InGaZnO₄ with an amorphous structure, O atom (bonded to 1 In, 1 Ga and 2 Zn at 1.85 to 2.18 Å), melt-quench model no. 6, without defects | LAK on r²SCAN geometries (remark: such values missed their lab check; a learned potential made the glass) | ¹⁷O quadrupolar coupling constant C_Q: -2.42 MHz